First-principles data

When the reaction O-H* + Si2Cl6 → O-Si(SiCl3)Cl2* + HCl (first ligand exchange; SiCl3 = trichlorosilyl) on β-Si3N4(0001) with 6.0 OH and 6.0 NH per nm² (1.50 nm² cell) is calculated with r²SCAN+rVV10, the reaction zero-point energy change ΔZPE (infinitely separated reactants to infinitely separated products) is -0.12 eV. When gaseous LaH(OiPr)2 (name: hydridodiisopropoxolanthanum) is calculated with ωB97M-V without VV10//ωB97X-D3(BJ) (remark: not checked against measurements), the mean static electronic polarizability volume α′ is 20.4 Å3. When an O atom (bonded to 2 Si at 1.60 to 1.63 Å with an angle of 154°; 4.2 Å from the defect's centre; 0.3 Å into the amorphous SiO2 from the interface) at a Si vacancy with added 3 H (charge -1; 3.3 Å into the Si from the interface) in a stack of SiO<sub>2</sub> on (001) silicon (model 3) is calculated with PBEsol ΔSCF on HSE06 geometries (remark: atoms' shifts narrowly missed their lab check; one small model of the interface), the O 1s chemical shift from the average binding energy in the bulk-like region of the amorphous SiO<sub>2</sub> in the absence of the defect is -1.21 eV, the initial-state contribution to the O 1s core-level shift relative to the mean line position inside defect-free amorphous SiO<sub>2</sub> is -0.36 eV and the O 1s final-state shift, referenced to the mean peak position in the interior of the pristine amorphous SiO<sub>2</sub> is -0.85 eV. When the bond-breaking step that turns adsorbed CH<sub>3</sub>C(CH<sub>2</sub>)CH<sub>3</sub> into adsorbed CH<sub>3</sub>C(CH<sub>2</sub>)CH<sub>2</sub> plus hydrogen adatom on Hf/N-terminated HfN(100) is calculated with optB88-vdW//rev-vdW-DF2 (remark: not checked against measurements), the reaction energy relative to isolated adsorbed species, without coadsorbate interactions is -0.73 eV. When an SnS-type monolayer of PbSe (relaxed from a polar start) is calculated with HSE06 on r²SCAN+rVV10 geometries (remark: not checked against measurements; it has no polar well), the theoretical bandgap energy is 1.9 eV. We ran r²SCAN+rVV10//rev-vdW-DF2 on Ni(PF<sub>3</sub>)<sub>4</sub> on Ni/Si-terminated NiSi(111) in the presence of preadsorbed iodine (3.9 × 10¹⁴ atoms/cm²) (1.54 nm² cell) (remark: the same calculation in rev-vdW-DF2 missed its lab check on clean surfaces) and found that its energy of adsorption (negative = exothermic) is -0.66 eV and its ΔΔE_ads vs. clean surface (positive = weaker binding) is -0.03 eV. We ran LAK on r²SCAN geometries on rhombohedral (R3m) InGaZnO<sub>4</sub> in which 1.56% of the O is replaced by Se ([Se] = 7.7×10²⁰ cm⁻³) (crystal with Ga and Zn in separate layers, periodic array of neutral dopants, site beside 1 Ga and 3 Zn, at the undoped r2SCAN lattice, site symmetry 3m, no spin-orbit coupling) (remark: not checked against measurements; another form is close in energy, and other methods may prefer it) and found that its doping-induced conduction band edge shift (aligned at the host cores) is 0.058 eV, its remaining spectral weight at the bottom of the conduction band is 98 % and its Se contribution to the conduction band minimum is 0.7 %. We ran r²SCAN on r²SCAN+rVV10 geometries on reacted SnCl4 (split into Cl3Sn (on Si) and Cl (on Si)) on Si(100)-(2×1) with one OH and one H coadsorbed on each dimer in a non-alternating arrangement along the row (coverage 0.85 per nm²) (remark: the surface is metastable, as it has a lower form; other products may be lower) and found that its adsorbate-induced vacuum level shift relative to the adsorbate-free surface is 0.96 eV. We ran HSE06 + one-dimensional multiphonon theory on the N vacancy neighboring Ga incorporated on the Al sublattice in wurtzite aluminum nitride in P6<sub>3</sub>mc, #186 (net spin 0 μB at charge -1 and 1 μB at charge -2, in a metastable form at charge -1) (remark: a lower electronic state was found; the carrier changes its orbital on the way; other routes probably dominate; such values missed their lab check badly, and real capture can be far faster) and found that its electron capture cross section by direct multiphonon emission at 300 K for the defect in charge state -1 is 2.5e-20 cm², its electron capture cross section by direct multiphonon emission at 150 K for the defect in charge state -1 is 2.7e-21 cm², its electron capture cross section by direct multiphonon emission at 450 K for the defect in charge state -1 is 6.8e-20 cm², its direct multiphonon electron capture coefficient at 300 K for the defect in charge state -1 is 5.2e-13 cm³/s and its thermal activation energy of σ<sub>n</sub> near 300 K, electron capture at q = -1 is 0.07 eV. When vapor-phase NH<sub>3</sub> addition to CrO<sub>2</sub>Cl<sub>2</sub> producing Cr(NH<sub>2</sub>O)(OH)Cl<sub>2</sub> is calculated with ωB97X-D3(BJ), the TS entropy for step 1 of 2 at 298 K and 1 bar relative to the separated reactants, triplet path is -117.6 J/(mol K) and the change in zero-point energy from the separated reactants to the transition state of step 1 in the 2-step triplet path is 2.8 kJ mol⁻¹. We ran transition-state theory on rev-vdW-DF2//r²SCAN+rVV10 on the reaction Ga(CH3)3(g) + H* → Ga(CH3)2* + CH4(g) (exchange with a surface group; the molecule's C atom bonds to the surface group's H atom, and the rest of the molecule stays on the surface) at a surface N atom on H-terminated InN(000-1) (H on three top atoms in four, 1.30 nm² cell) (remark: not checked against measurements) and found that its log10 of the reaction rate per free site in s⁻¹ from the gas at 1 Torr and 400 °C is 0.8, its log10 of the reaction rate per free site in s⁻¹ from the gas at 1 Torr and 550 °C is 0.6, its log10 of the reaction rate per free site in s⁻¹ from the gas at 1 Torr and 700 °C is 0.6, its base-10 logarithm of the rate constant (s⁻¹) at 400 °C, with the adsorbed state as the initial state is 3.7, its base-10 logarithm of the rate constant (s⁻¹) at 550 °C, with the adsorbed state as the initial state is 5.5 and its base-10 logarithm of the rate constant (s⁻¹) at 700 °C, with the adsorbed state as the initial state is 6.8. We ran RPBE on Zr segregant at the N-terminated Rh(111)/TiN(111) coincidence interface (one solute atom per 1.00 nm², matched at 16:13 surface cells, rotated by 13.9°, TiN strained by -0.4% and -0.4%) (remark: the same calculation in r2SCAN missed its lab check; an idealized interface, with no sites tried inside the TiN) and found that its ΔW<sub>sep</sub> per solute atom (Rice-Wang), solute on the Rh fracture surface, negative for embrittlement is 1.26 eV.